Relaxed structures from a DFT study of Mn on In's site at the In core of the 90° Shockley partial in InP (F-43m)

They can include metastable forms and reference structures, such as a clean host or a free molecule. Learned potentials proposed many of the starting structures, and made any amorphous part.

The defect in the dipole's cell (In287MnP288, net moment 4 μB), relaxed in r2SCAN:
576
Lattice="20.4103 -20.5032 0.021 22.9027 20.5032 -0.0398 0 0 16.707" pbc="T T T"
P 21.23 -17.522 0.016
In 23.624 -16.657 0.021
P 16.28 -14.096 0.014
P 23.513 -14.099 0.009
In 18.698 -13.243 0.013
P 11.416 -10.673 0.026
P 18.674 -10.68 0.006
In 8.969 -6.356 0.018
In 30.701 -6.428 0.012
P 30.775 -3.869 -0.004
P 37.693 -3.923 -0.004
P 8.891 -3.786 0.021
In 3.976 -2.982 0.016
In 1.136 0.428 0.019
P 36.879 2.933 -0.003
In 39.291 3.845 -0.02
P 17.416 6.421 -0.01
P 24.594 6.42 -0.013
P 31.88 6.357 0.035
In 34.305 7.243 -0.004
In 19.815 7.268 -0.015
In 27.018 7.266 -0.005
P 12.652 9.797 -0.02
P 19.834 9.821 -0.005
P 27.057 9.831 -0.008
In 15.046 10.636 0.021
In 22.232 10.687 -0.014
In 29.477 10.69 0.007
P 22.186 13.245 -0.016
P 29.456 13.259 -0.011
In 17.393 14.035 -0.009
In 24.59 14.101 -0.019
P 24.468 16.659 -0.031
In 19.639 17.496 -0.028
P 3.568 -0.442 0.088
In 8.325 0.43 0.054
In 31.87 3.774 0.1
P 15.007 13.18 0.075
In 33.175 -3.068 0.258
P 33.925 -0.617 0.872
P 36.002 -0.613 1.772
In 11.579 0.656 1.939
In 12.669 -6.331 2.041
P 12.746 -3.748 1.96
In 15.253 -2.931 2.045
P 30.033 -0.494 1.989
P 15.667 -0.397 2.007
P 22.922 -0.431 2.046
In 25.368 0.445 1.982
In 6.76 3.907 2.049
In 9.058 7.301 2.034
P 17.629 -17.511 2.099
In 20.036 -16.652 2.103
P 19.914 -14.097 2.098
P 27.084 -14.054 2.072
In 15.027 -13.275 2.104
In 22.318 -13.242 2.096
P 15.035 -10.692 2.097
P 22.286 -10.685 2.087
P 29.449 -10.666 2.074
In 31.862 -9.888 2.081
In 10.211 -9.776 2.118
In 17.461 -9.831 2.096
In 24.683 -9.82 2.086
P 31.848 -7.355 2.082
P 17.516 -7.262 2.095
P 24.72 -7.266 2.079
P 10.226 -7.186 2.109
In 19.943 -6.409 2.086
In 27.119 -6.416 2.077
P 27.223 -3.861 2.065
P 5.24 -3.812 2.115
P 20.092 -3.848 2.084
In 36.519 -3.119 2.1
In 22.518 -2.972 2.069
In 29.62 -3.032 2.079
In 7.66 -2.914 2.143
In 4.83 0.435 2.138
In 18.124 0.419 2.055
In 40.86 0.443 2.054
P 4.406 2.977 2.082
P 18.459 2.971 2.058
P 25.697 2.991 2.052
P 11.393 3.147 2.057
In 35.546 3.708 2.086
In 20.866 3.845 2.062
In 28.158 3.819 2.062
In 13.821 3.924 2.062
P 35.507 6.311 2.072
P 20.99 6.403 2.075
P 28.237 6.389 2.076
P 13.832 6.459 2.075
In 30.673 7.233 2.127
In 16.239 7.262 2.083
In 23.395 7.275 2.075
P 16.242 9.805 2.105
P 23.434 9.836 2.077
P 30.701 9.818 2.095
In 18.634 10.663 2.085
In 25.846 10.696 2.079
P 18.586 13.214 2.087
P 25.818 13.26 2.073
In 20.973 14.086 2.073
In 28.234 14.127 2.079
P 20.844 16.64 2.059
In 23.231 17.509 2.054
P 22.861 20.056 2.056
In 34.23 -6.526 2.209
P 33.033 2.877 2.236
P 7.309 -0.363 2.251
P 34.169 -3.994 2.378
In 32.353 0.399 2.625
P 12.352 -0.487 4.035
In 28.823 0.425 4.027
In 37.116 0.419 3.996
In 11.607 -2.971 4.117
P 26.433 -0.438 4.117
P 39.601 -0.439 4.083
In 21.728 0.436 4.137
P 14.926 2.999 4.149
P 22.06 2.984 4.144
In 39.289 3.833 4.141
In 24.487 3.851 4.139
P 10.249 6.524 4.135
P 24.448 16.65 4.147
In 19.648 17.526 4.139
P 21.235 -17.522 4.189
In 23.63 -16.66 4.193
P 16.278 -14.108 4.186
P 23.509 -14.107 4.184
In 18.696 -13.251 4.184
In 25.898 -13.245 4.179
P 11.419 -10.686 4.198
P 18.677 -10.69 4.178
P 25.854 -10.696 4.173
In 28.248 -9.86 4.167
In 13.834 -9.783 4.178
In 21.09 -9.834 4.175
P 21.14 -7.275 4.168
P 28.249 -7.323 4.167
P 13.861 -7.196 4.161
In 30.663 -6.583 4.175
In 16.308 -6.368 4.173
In 23.544 -6.404 4.165
In 9.022 -6.264 4.203
P 30.642 -4.064 4.151
P 37.709 -3.899 4.199
P 16.419 -3.798 4.169
P 23.683 -3.849 4.155
P 9.046 -3.653 4.214
In 3.947 -2.989 4.191
In 18.888 -2.971 4.161
In 26.088 -2.984 4.15
P 3.57 -0.443 4.177
P 19.273 -0.427 4.169
In 1.155 0.431 4.159
In 14.742 0.448 4.204
P 29.352 2.946 4.173
P 36.856 2.966 4.158
P 7.868 3.111 4.167
In 17.327 3.846 4.158
In 10.231 4.001 4.191
P 31.875 6.348 4.236
P 17.405 6.399 4.172
P 24.605 6.415 4.155
In 34.307 7.226 4.166
In 12.657 7.3 4.165
In 19.804 7.256 4.164
In 27.028 7.274 4.159
P 12.644 9.834 4.166
P 19.828 9.81 4.17
P 27.074 9.844 4.162
In 15.054 10.624 4.201
In 22.225 10.68 4.166
In 29.497 10.722 4.176
P 22.178 13.237 4.162
P 29.503 13.305 4.164
In 17.396 14.053 4.181
In 24.581 14.094 4.158
In 31.853 3.765 4.319
P 15.029 13.158 4.251
In 8.367 0.599 4.418
In 32.933 -3.114 4.457
P 32.249 -0.633 5.098
In 10.827 0.604 5.753
P 30.169 -0.632 5.936
P 36.137 -0.492 6.144
P 17.527 -7.257 6.247
P 20.098 -3.849 6.236
In 29.584 -3.124 6.226
In 22.522 -2.975 6.241
P 22.913 -0.433 6.221
In 40.846 0.429 6.167
In 25.33 0.459 6.223
P 18.483 2.976 6.248
P 25.676 3.002 6.238
P 11.432 3.054 6.204
In 20.89 3.843 6.239
In 13.818 3.89 6.248
In 28.123 3.85 6.233
P 13.834 6.435 6.239
P 20.997 6.402 6.249
In 9.054 7.305 6.239
In 23.402 7.267 6.244
P 25.803 13.24 6.245
In 20.976 14.097 6.248
In 28.216 14.099 6.247
P 20.844 16.654 6.232
In 23.232 17.522 6.235
P 22.883 20.073 6.211
P 17.608 -17.521 6.273
In 20.022 -16.665 6.277
P 19.905 -14.107 6.275
P 27.079 -14.059 6.284
In 22.31 -13.252 6.273
In 15.07 -13.233 6.275
P 15.053 -10.664 6.262
P 22.278 -10.694 6.267
P 29.447 -10.66 6.262
In 31.856 -9.866 6.28
In 10.215 -9.781 6.286
In 17.478 -9.819 6.263
In 24.675 -9.828 6.259
P 24.707 -7.276 6.256
P 31.847 -7.33 6.288
P 10.23 -7.191 6.286
In 19.951 -6.406 6.251
In 27.108 -6.443 6.257
In 12.671 -6.324 6.276
P 27.188 -3.892 6.25
P 5.202 -3.849 6.273
P 12.742 -3.736 6.291
In 36.509 -3.036 6.27
In 7.607 -2.93 6.285
In 15.248 -2.925 6.289
P 7.001 -0.435 6.335
In 4.629 0.426 6.313
In 18.118 0.431 6.292
P 4.377 2.982 6.273
In 35.637 3.835 6.281
In 6.741 3.896 6.281
P 28.227 6.412 6.255
P 35.555 6.399 6.258
In 16.235 7.258 6.266
In 30.661 7.258 6.302
P 16.243 9.802 6.288
P 23.432 9.827 6.251
P 30.698 9.834 6.27
In 18.637 10.657 6.259
In 25.844 10.679 6.251
P 18.596 13.206 6.26
In 34.24 -6.517 6.354
P 15.657 -0.384 6.405
P 33.216 2.935 6.415
P 34.191 -3.979 6.461
In 33.83 0.448 6.808
P 10.553 -0.452 8.083
P 26.619 -0.428 8.239
In 29.115 0.433 8.168
In 37.362 0.395 8.191
In 28.271 -9.803 8.346
P 21.136 -7.265 8.345
P 28.3 -7.254 8.349
P 13.896 -7.24 8.337
In 16.336 -6.406 8.344
In 23.545 -6.397 8.344
P 16.484 -3.851 8.331
P 30.777 -3.865 8.349
P 37.695 -3.922 8.349
P 23.689 -3.836 8.333
In 18.93 -2.992 8.336
In 26.096 -2.956 8.33
In 11.27 -2.923 8.279
P 19.367 -0.458 8.316
P 39.761 -0.45 8.298
In 21.769 0.442 8.31
P 7.931 2.984 8.339
P 22.07 2.99 8.331
P 29.385 2.975 8.3
P 15.006 3.112 8.337
In 39.293 3.844 8.334
In 10.283 3.911 8.302
In 17.383 3.908 8.341
In 24.49 3.865 8.33
P 17.443 6.449 8.35
P 24.597 6.421 8.34
P 10.252 6.454 8.308
In 34.304 7.242 8.35
In 12.652 7.268 8.327
In 19.836 7.288 8.341
In 27.02 7.263 8.348
P 12.649 9.804 8.334
P 19.843 9.837 8.35
P 27.052 9.825 8.346
In 22.239 10.695 8.34
P 29.44 13.243 8.343
P 22.186 13.251 8.338
In 17.394 14.037 8.344
In 24.59 14.103 8.335
P 24.461 16.659 8.324
In 19.642 17.498 8.326
P 21.22 -17.524 8.371
In 23.61 -16.656 8.377
P 16.281 -14.097 8.369
P 23.509 -14.098 8.365
In 18.7 -13.245 8.365
In 25.888 -13.197 8.357
P 11.416 -10.675 8.38
P 18.675 -10.682 8.356
P 25.871 -10.65 8.351
In 13.842 -9.813 8.358
In 21.089 -9.826 8.354
In 8.949 -6.379 8.376
In 30.703 -6.425 8.365
P 8.852 -3.821 8.379
In 3.967 -2.982 8.372
P 3.556 -0.442 8.442
In 1.129 0.426 8.375
In 8.169 0.41 8.423
P 36.88 2.933 8.351
P 31.879 6.356 8.387
In 15.045 10.638 8.376
In 29.472 10.678 8.361
P 15.008 13.182 8.428
In 14.537 0.603 8.528
In 31.869 3.773 8.452
In 33.179 -3.068 8.613
P 33.929 -0.614 9.228
In 12.061 0.606 9.827
P 36.004 -0.615 10.122
P 12.758 -3.724 10.292
P 30.03 -0.49 10.342
In 25.388 0.447 10.331
P 27.082 -14.059 10.428
P 22.285 -10.684 10.442
P 29.447 -10.665 10.427
In 31.858 -9.884 10.435
In 17.464 -9.836 10.447
In 24.682 -9.816 10.442
P 31.847 -7.351 10.436
P 17.52 -7.269 10.443
P 24.717 -7.262 10.433
In 19.945 -6.412 10.437
In 27.117 -6.411 10.432
In 12.674 -6.307 10.39
P 20.1 -3.851 10.433
P 27.221 -3.856 10.418
In 22.524 -2.969 10.42
In 29.62 -3.029 10.432
In 15.285 -2.937 10.398
P 15.918 -0.45 10.414
P 22.948 -0.429 10.39
In 18.287 0.426 10.429
In 40.865 0.443 10.414
P 4.393 2.976 10.438
P 11.429 3.048 10.378
P 18.51 2.982 10.423
P 25.704 2.994 10.408
In 35.544 3.708 10.439
In 28.164 3.821 10.417
In 6.75 3.898 10.399
In 20.903 3.857 10.425
In 13.789 3.957 10.397
P 35.506 6.311 10.426
P 21.006 6.413 10.43
P 28.241 6.391 10.43
P 13.842 6.486 10.428
In 9.057 7.301 10.383
In 16.249 7.274 10.438
In 23.407 7.282 10.431
P 23.438 9.84 10.432
P 30.705 9.819 10.449
In 18.639 10.671 10.44
In 25.849 10.696 10.434
P 18.588 13.221 10.442
P 25.815 13.258 10.428
In 20.975 14.09 10.429
In 28.23 14.122 10.435
P 20.845 16.644 10.415
In 23.231 17.512 10.412
P 22.869 20.06 10.423
P 17.628 -17.511 10.456
In 20.036 -16.652 10.462
P 19.914 -14.097 10.454
In 15.027 -13.276 10.458
In 22.317 -13.241 10.452
P 15.036 -10.694 10.452
In 10.215 -9.772 10.472
P 10.234 -7.183 10.459
P 5.228 -3.82 10.469
In 36.52 -3.122 10.454
In 7.649 -2.925 10.506
In 4.793 0.432 10.512
In 30.676 7.235 10.481
P 16.248 9.815 10.459
In 34.23 -6.525 10.562
P 7.248 -0.384 10.644
P 33.031 2.877 10.589
P 34.169 -3.994 10.734
In 32.353 0.398 10.981
P 12.35 -0.422 12.208
In 11.649 -2.886 12.449
P 39.595 -0.439 12.437
In 28.824 0.426 12.386
In 37.109 0.419 12.352
P 21.237 -17.522 12.549
P 16.277 -14.108 12.541
P 23.509 -14.107 12.541
In 18.695 -13.251 12.539
In 25.899 -13.246 12.532
P 18.676 -10.69 12.533
P 25.854 -10.695 12.527
In 28.248 -9.86 12.52
In 13.832 -9.777 12.53
In 21.088 -9.832 12.53
P 21.138 -7.273 12.523
P 28.248 -7.322 12.52
P 13.862 -7.189 12.509
In 30.662 -6.581 12.53
In 16.315 -6.383 12.525
In 23.542 -6.4 12.519
In 9.035 -6.248 12.55
P 30.64 -4.062 12.505
P 16.439 -3.822 12.519
P 23.681 -3.844 12.511
In 3.95 -2.991 12.549
In 18.903 -2.977 12.514
In 26.087 -2.98 12.506
P 19.383 -0.448 12.542
P 26.432 -0.434 12.478
In 1.163 0.431 12.533
In 14.754 0.402 12.49
In 21.804 0.438 12.508
P 29.353 2.947 12.529
P 14.929 2.975 12.458
P 22.079 2.99 12.512
P 36.854 2.967 12.512
P 7.883 3.098 12.506
In 17.318 3.837 12.501
In 39.289 3.833 12.496
In 24.501 3.858 12.501
In 10.256 3.973 12.455
P 17.411 6.394 12.522
P 24.613 6.42 12.513
P 10.254 6.505 12.471
In 34.308 7.228 12.52
In 12.654 7.306 12.511
In 19.806 7.256 12.516
In 27.035 7.279 12.515
P 12.643 9.84 12.52
P 19.83 9.81 12.523
P 27.08 9.849 12.517
In 22.226 10.681 12.52
In 29.503 10.728 12.528
P 22.18 13.238 12.517
P 29.513 13.312 12.516
In 17.396 14.054 12.536
In 24.582 14.095 12.514
P 24.45 16.651 12.504
In 19.646 17.527 12.495
In 23.632 -16.661 12.552
P 11.42 -10.684 12.552
P 37.708 -3.898 12.555
P 9.077 -3.639 12.556
P 3.581 -0.443 12.573
P 31.876 6.35 12.591
In 15.054 10.626 12.554
P 15.028 13.16 12.605
In 31.854 3.766 12.674
In 32.931 -3.112 12.812
In 8.372 0.585 12.766
P 32.245 -0.632 13.454
In 10.898 0.657 13.974
P 30.167 -0.633 14.296
P 36.13 -0.493 14.499
In 40.84 0.43 14.523
P 11.432 3.092 14.522
In 13.827 3.881 14.546
P 17.608 -17.52 14.628
In 20.023 -16.664 14.633
P 19.904 -14.106 14.63
P 27.087 -14.062 14.634
In 22.31 -13.251 14.628
In 15.069 -13.23 14.628
P 15.052 -10.661 14.614
P 22.277 -10.693 14.621
P 29.45 -10.667 14.612
In 31.857 -9.867 14.635
In 10.217 -9.773 14.639
In 17.477 -9.819 14.62
In 24.674 -9.827 14.612
P 17.526 -7.257 14.608
P 24.705 -7.275 14.61
P 31.846 -7.331 14.642
P 10.236 -7.182 14.636
In 19.95 -6.407 14.61
In 27.106 -6.444 14.611
In 12.674 -6.304 14.62
P 27.186 -3.893 14.605
P 5.219 -3.843 14.626
P 20.099 -3.85 14.6
P 12.753 -3.715 14.627
In 29.581 -3.124 14.58
In 22.523 -2.975 14.601
In 36.505 -3.036 14.625
In 7.633 -2.942 14.622
In 15.268 -2.933 14.629
P 22.929 -0.435 14.612
In 18.15 0.415 14.601
In 25.341 0.46 14.596
P 4.398 2.981 14.627
P 18.464 2.97 14.601
P 25.681 3.004 14.601
In 20.873 3.84 14.595
In 35.635 3.836 14.635
In 6.763 3.894 14.618
In 28.127 3.854 14.591
P 13.838 6.43 14.58
P 20.993 6.4 14.603
P 28.23 6.416 14.611
P 35.555 6.4 14.611
In 9.064 7.295 14.574
In 16.234 7.258 14.608
In 23.4 7.267 14.599
P 16.244 9.802 14.64
P 23.433 9.827 14.605
P 30.701 9.84 14.624
In 18.638 10.655 14.612
In 25.846 10.682 14.604
P 18.596 13.204 14.615
P 25.81 13.244 14.599
In 20.976 14.096 14.603
In 28.225 14.103 14.598
P 20.844 16.653 14.586
In 23.232 17.522 14.591
P 22.876 20.072 14.571
In 34.238 -6.517 14.708
P 7.075 -0.439 14.733
P 15.701 -0.407 14.68
In 4.684 0.429 14.693
In 30.664 7.263 14.657
P 34.188 -3.979 14.815
P 33.215 2.936 14.769
In 33.823 0.449 15.164
P 10.859 -0.356 16.466
In 29.115 0.432 16.527
In 37.356 0.394 16.546
In 11.322 -2.907 16.646
P 39.753 -0.452 16.65
P 26.621 -0.431 16.608
In 10.277 3.934 16.61
In 25.892 -13.198 16.704
P 25.873 -10.651 16.702
In 13.841 -9.808 16.71
In 21.088 -9.826 16.709
In 28.274 -9.81 16.696
P 21.135 -7.265 16.703
P 28.3 -7.261 16.7
P 13.893 -7.235 16.685
In 16.332 -6.4 16.703
In 23.544 -6.399 16.7
P 16.475 -3.843 16.696
P 23.688 -3.839 16.692
In 18.922 -2.989 16.693
In 26.096 -2.958 16.687
P 19.317 -0.45 16.691
In 21.732 0.439 16.681
Mn 14.965 0.654 16.683
P 7.945 2.987 16.691
P 14.915 3.034 16.671
P 22.054 2.986 16.685
P 29.387 2.975 16.656
In 17.308 3.876 16.682
In 24.477 3.864 16.685
P 10.258 6.468 16.66
In 12.665 7.26 16.671
